r2SCAN run on intermetallic Mg3Pd2Ga4 in C2/m finished: width of the energy range where the principal components of Re ε differ in sign = 0.00 eV, average interband ε₂ between 800 and 2500 nm = 35
r2SCAN run on intermetallic La2ScAu3Al4 in P-4m2 finished: width of the energy range where the principal components of Re ε differ in sign = 0.00 eV, average interband ε₂ between 800 and 2500 nm = 33
r2SCAN run on ScAu2Al2 in P4/nmm finished: width of the energy range where the principal components of Re ε differ in sign = 0.00 eV, average interband ε₂ between 800 and 2500 nm = 27
r2SCAN run on Ho2SbO2 in I4/mmm finished: width of the energy range where the principal components of Re ε differ in sign = 1.98 eV, average interband ε₂ between 800 and 2500 nm = 0.32
r2SCAN run on intermetallic V5W4Ru in P4/mmm finished: width of the energy range where the principal components of Re ε differ in sign = 0.00 eV, average interband ε₂ between 800 and 2500 nm = 44
r2SCAN run on barium platinum tin antimonide (BaPt2SnSb) in P2_1/m finished: width of the energy range where the principal components of Re ε differ in sign = 0.00 eV, average interband ε₂ between 800 and 2500 nm = 33
r2SCAN run on intermetallic LaMg2Zn3 in P6/mmm finished: width of the energy range where the principal components of Re ε differ in sign = 0.00 eV, average interband ε₂ between 800 and 2500 nm = 36
r2SCAN run on intermetallic Pd2Au3Bi2 in P-1 finished: width of the energy range where the principal components of Re ε differ in sign = 0.00 eV, average interband ε₂ between 800 and 2500 nm = 42
r2SCAN run on Sc4Pd2Pt3 in C2/m finished: width of the energy range where the principal components of Re ε differ in sign = 0.00 eV, average interband ε₂ between 800 and 2500 nm = 40
r2SCAN run on intermetallic ScHf2Zr4 in R-3m finished: width of the energy range where the principal components of Re ε differ in sign = 0.00 eV, average interband ε₂ between 800 and 2500 nm = 44
r2SCAN run on Sr2NiPd3Sn4 in P-4m2 finished: width of the energy range where the principal components of Re ε differ in sign = 0.00 eV, average interband ε₂ between 800 and 2500 nm = 36
r2SCAN run on barium platinum tin arsenide (BaPt2SnAs) in P2_1/m finished: width of the energy range where the principal components of Re ε differ in sign = 0.00 eV, average interband ε₂ between 800 and 2500 nm = 30
r2SCAN run on intermetallic Mg2Ag3Zn in Cmmm finished: width of the energy range where the principal components of Re ε differ in sign = 0.00 eV, average interband ε₂ between 800 and 2500 nm = 21
r2SCAN run on intermetallic Sr2Pd3PtSn4 in P-4m2 finished: width of the energy range where the principal components of Re ε differ in sign = 0.00 eV, average interband ε₂ between 800 and 2500 nm = 37
r2SCAN run on intermetallic LaAgAl2 in Cmcm finished: width of the energy range where the principal components of Re ε differ in sign = 0.00 eV, average interband ε₂ between 800 and 2500 nm = 24
r2SCAN run on lanthanum palladium germanide (La5PdGe2) in Pbam finished: width of the energy range where the principal components of Re ε differ in sign = 0.00 eV, average interband ε₂ between 800 and 2500 nm = 35